First-principles data

formula & space group & case & method & formation energy from the elements [eV per atom] & observed \\
\hline
Cu5Ni2O7 & P1 & - & DFT-r2SCAN & -0.84 & - \\
AcSCl & R-3m & - & DFT-r2SCAN & -2.71 & - \\
strontium beryllium chromium nitride (Sr2BeCrN4) & Cmc21 & - & DFT-r2SCAN & -1.07 & - \\
Cs2NiMnF6 & R-3m & - & DFT-r2SCAN & -2.79 & - \\
CaIrZn2 intermetallic & Cmcm & - & DFT-r2SCAN & -0.39 & - \\
Rb7Mn8F23 & Amm2 & - & PBE0 & -2.92 & - \\
cadmium silicon arsenide & C222 & - & DFT-r2SCAN & -0.17 & CdSiAs2 (I-42d): formation enthalpy -0.193 eV/atom \\
sodium barium silver phosphide (NaBa2AgP2) & P-6m2 & - & r²SCAN+rVV10 & -0.89 & - \\
lanthanum fluoride & Pm-3m & - & DFT-PBE & -4.07 & LaF3 (P-3c1): formation enthalpy -405 kcal/mol (298 K) \\
CsIO2F4 & P-1 & - & r²SCAN+rVV10 & -1.61 & - \\
CsBaFe2O3N & P-1 & - & DFT-r2SCAN & -1.58 & - \\
skutterudite rhodium triphosphide & - & - & DFT-r2SCAN & -0.67 & - \\
calcium iron niobium oxide (Ca2FeNbO6) & R3 & - & PBE+U & -2.85 & - \\
nickel tetrafluoride & Cmce & - & DFT-r2SCAN & -1.53 & - \\
CaReMnB6 & Imm2 & no spin & DFT-PBE & -0.38 & - \\
MnNi3P2 & Pn-3m & - & DFT-r2SCAN & -0.52 & - \\
BaSbO3 & Fm-3m & - & DFT-r2SCAN & -2.20 & - \\
thallium mercury fluoride (Tl2HgF4) & Cmmm & - & r²SCAN+rVV10 & -1.72 & - \\
sodium silver iridium oxide (Na2Ag2IrO4) & P42/m & - & DFT-r2SCAN & -0.85 & - \\
Ta2V3CoOs2 intermetallic & Pm & - & DFT-r2SCAN & -0.23 & - \\
BiCuSeBr2 & Cmcm & no spin & HSE06+D3 & -0.52 & - \\
LaAuAl intermetallic & P63/mmc & - & DFT-r2SCAN & -0.79 & - \\
cesium copper gallium chloride (Cs2CuGaCl6) & Fm-3m & - & r²SCAN+rVV10 & -1.66 & - \\
potassium hexabromoosmate & P21/c & - & r²SCAN+rVV10 & -1.05 & - \\